First-principles data

We ran RPBE on CoSi2 in Fm-3m (fluorite-type structure, in tension along [110], other stresses relaxed) and found that its true tensile stress σ at ε = 1% is 1.89 GPa, its true tensile stress σ at ε = 2.5% is 4.94 GPa, its true tensile stress σ at ε = 5% is 10.2 GPa, its true tensile stress σ at ε = 7.5% is 15.1 GPa, its true tensile stress σ at ε = 10% is 19.3 GPa and its true tensile stress σ at ε = 12.5% is 22.3 GPa.
When GaN (gallium mononitride) in P6$_{3}$mc (wurtzite structure, in tension along [10-11], other stresses relaxed) is calculated with r²SCAN, the true tensile stress σ at ε = 15% is 34.3 GPa, the true tensile stress σ at ε = 17.5% is 36.7 GPa and the true tensile stress σ at ε = 18.8% is 36.5 GPa.